Computed values

At the hybrid DFT (HSE06) level, Hf1 Se10 W4 [P-3m1] (remark: doubtful: it includes the strain energy of another functional's geometry) shows a formation energy of -0.48 eV/atom.
According to hybrid DFT (HSE06), Sr2MgH6 [P-3m1] (+2% uniaxial strain along [11-20]) has a volume of 12.2 Å³/atom.
According to optB88-vdW, FeSi2 (iron disilicide) [Fm-3m] (remark: doubtful: it includes the strain energy of another functional's geometry) has an energy relative to the Cmce structure of 166.0 meV/atom.
At the PET-OMat-S (machine-learned potential) level, ordered Rb0.5Na2.5As [Immm] (remark: without LO-TO splitting) shows a highest zone-center phonon frequency of 227 cm-1.
According to hybrid DFT (HSE06), Ca2LaInS4 [P2/m] (+2.4% biaxial strain in the (001) plane, other dimensions held) has a theoretical smallest direct gap of 1.366 eV.
At the DFT (LDA) level, Mo2 Te8 Ti1 W1 [Imm2] (remark: doubtful: it includes the strain energy of another functional's geometry) shows a formation energy of -0.26 eV/atom.
According to HISS, ScCo2 [Fd-3m] (remark: doubtful) has an elastic constant C11 of -451.3 GPa, an elastic constant C12 of 343.2 GPa and an elastic constant C44 of 122.5 GPa.
At the TASK level, MnCo2Al [Fm-3m] (+1.5% biaxial strain in the (001) plane, other dimensions held) shows a density of states within about 0.2 eV of the Fermi level of 0.713 states/eV per atom, a mean Fermi velocity of 3.192 10⁵ m/s, a spin polarisation near the Fermi level of -40.59 % and a largest spin moment on one atom of 3.367 μB.